First-principles data

With r2SCAN+rVV10, we obtain for SiAs2S5 (P2/c) a ΔHf of -0.3 eV per atom.